First-principles data

PbSnSi₂Ge₄ in Cm was studied in PBE, where its bulk modulus equals 53 GPa.